crystal; symmetry; case; theory; calculated band gap [eV]; measured
tetragonal Ti₂MnIr₂PdAl₂; P-4m2, no. 115; +2.4% biaxial strain in the (001) plane; DFT-PBEsol; 0.00; -
trigonal cadmium mercury zinc telluride (Cd₄HgZnTe₆); P3m1, no. 156; +2% uniaxial strain along [0001]; DFT-HSE06; 0.99; -
monoclinic Y₂Nb₂CSi₂; C2/m, no. 12; -; optB88-vdW; 0.00; -
4Hb-TaSe2; P63/mmc; -1.6% uniaxial strain along [11-20]; vdW-DF2; 0.00; unstrained TaSe2 (2H, P63/mmc): band gap = 0 eV (a metal, no gap)